DFT results

Within HISS, PbSnTe2 in R3m, #160 (+1.2% uniaxial strain along [1-100]) is found to have a calculated band gap of 0.76 eV.
Co3InAl2 in P4/mmm was studied in HSE06 (remark: without LO-TO splitting), where its highest zone-center phonon equals 422 cm-1.
Within r2SCAN+rVV10, Ti3Mn in Immm (at 6 GPa) is found to have a volume of 14.5 Å³/atom.
Within r2SCAN, Ba2AuAl7 in P-4m2, #115 (remark: doubtful) is found to have a resistivity at 300 K of 59.0 μΩ cm.